First-principles data

With DFT-HSE06, we obtain for Ba2HgBiSb (P21/m) a near-Fermi-level density of states (DOS, window half-width ≈ 0.4 eV) of 0.192 states/eV per atom, a shear modulus (VRH average) of 14.18 GPa, a Hill Young's modulus E_H of 36.51 GPa, a max. Γ phonon freq. (computed cell) of 112.5 cm⁻¹, a Poisson's ratio ν_H in the Hill approximation of 0.287 and a longitudinal wave speed c_L in a polycrystal of 2.642 km/s.

With vdW-DF2, we obtain for theta-TaN (#187) a near-Fermi-level density of states (DOS, window half-width ≈ 0.4 eV) of 0.059 states/eV per atom.

Calculations on Ba3Ti2O6 (#139) with DFT (LDA) yield a near-Fermi-level density of states (DOS, window half-width ≈ 0.4 eV) of 0.457 states/eV per atom.

With DFT-r2SCAN, we obtain for Co3NiSi8 (#221) a near-Fermi-level density of states (DOS, window half-width ≈ 0.4 eV) of 0.277 states/eV per atom.

Calculations on Nb5Ge (#10) with vdW-DF-cx yield a near-Fermi-level density of states (DOS, window half-width ≈ 0.4 eV) of 0.862 states/eV per atom.

With DFT-PBEsol, we obtain for Mg4ZnCd3Hg4 (#215) (on the lattice of Mg4ZnCd3In4) a near-Fermi-level density of states (DOS, window half-width ≈ 0.4 eV) of 0.388 states/eV per atom.

With DFT (LDA), we obtain for NbV3Pd8 (#12) a near-Fermi-level density of states (DOS, window half-width ≈ 0.4 eV) of 0.797 states/eV per atom.

Calculations on Ni3AgAu2In6 (R-3) (+4.5% biaxial strain in the (0001) plane, other dimensions held) with vdW-DF3-opt1 yield a near-Fermi-level density of states (DOS, window half-width ≈ 0.4 eV) of 0.495 states/eV per atom.